DFT results

[r²SCAN+U] monoclinic barium vanadium oxide Ba2V3O9 [No. 4]: mean Bader basin volume V_Bader of Ba = 23.9 Å³, mean Bader basin volume V_Bader of V = 7.4 Å³, mean Bader basin volume V_Bader of O = 15.5 Å³
[r²SCAN+rVV10] CrNbSe4S [P21/m]: mean Bader basin volume V_Bader of Cr = 10.2 Å³, mean Bader basin volume V_Bader of Nb = 12.4 Å³, mean Bader basin volume V_Bader of Se = 26.0 Å³, mean Bader basin volume V_Bader of S = 20.2 Å³
[DFT (r2SCAN)] rhombohedral SrMg2Cu2Sn2 intermetallic [No. 166]: mean Bader basin volume V_Bader of Sr = 21.1 Å³, mean Bader basin volume V_Bader of Mg = 6.9 Å³, mean Bader basin volume V_Bader of Cu = 22.3 Å³, mean Bader basin volume V_Bader of Sn = 38.8 Å³
[DFT (r2SCAN)] YSbS [P4/nmm]: mean Bader basin volume V_Bader of Y = 15.4 Å³, mean Bader basin volume V_Bader of Sb = 28.1 Å³, mean Bader basin volume V_Bader of S = 28.1 Å³
[DFT (r2SCAN)] Hf4Bi2AsP [P-3m1]: mean Bader basin volume V_Bader of Hf = 15.1 Å³, mean Bader basin volume V_Bader of Bi = 32.6 Å³, mean Bader basin volume V_Bader of As = 25.4 Å³, mean Bader basin volume V_Bader of P = 23.7 Å³
[DFT (r2SCAN)] LaAgGa2 [Pnma]: mean Bader basin volume V_Bader of La = 22.4 Å³, mean Bader basin volume V_Bader of Ag = 22.3 Å³, mean Bader basin volume V_Bader of Ga = 19.9 Å³
[DFT (r2SCAN)] orthorhombic sodium lithium hydride Na3LiH4 [No. 65]: mean Bader basin volume V_Bader of Na = 9.4 Å³, mean Bader basin volume V_Bader of Li = 4.1 Å³, mean Bader basin volume V_Bader of H = 16.8 Å³
[DFT (r2SCAN)] orthorhombic hafnium zirconium gallium nitride Hf2ZrGaN [No. 63]: mean Bader basin volume V_Bader of Hf = 15.9 Å³, mean Bader basin volume V_Bader of Zr = 15.6 Å³, mean Bader basin volume V_Bader of Ga = 23.4 Å³, mean Bader basin volume V_Bader of N = 12.1 Å³
[DFT (r2SCAN)] orthorhombic hafnium rhodium germanide HfRhGe [No. 62]: mean Bader basin volume V_Bader of Hf = 13.8 Å³, mean Bader basin volume V_Bader of Rh = 18.5 Å³, mean Bader basin volume V_Bader of Ge = 16.7 Å³
[r²SCAN+U] TlPbCeBr6 [P-31c]: mean Bader basin volume V_Bader of Tl = 34.9 Å³, mean Bader basin volume V_Bader of Pb = 25.6 Å³, mean Bader basin volume V_Bader of Ce = 21.2 Å³, mean Bader basin volume V_Bader of Br = 43.9 Å³
[DFT (r2SCAN)] ScAuSi [P-6m2]: mean Bader basin volume V_Bader of Sc = 10.9 Å³, mean Bader basin volume V_Bader of Au = 24.9 Å³, mean Bader basin volume V_Bader of Si = 17.2 Å³
[DFT (r2SCAN)] tetragonal V2Co2Au intermetallic [No. 127]: mean Bader basin volume V_Bader of V = 9.7 Å³, mean Bader basin volume V_Bader of Co = 12.8 Å³, mean Bader basin volume V_Bader of Au = 18.8 Å³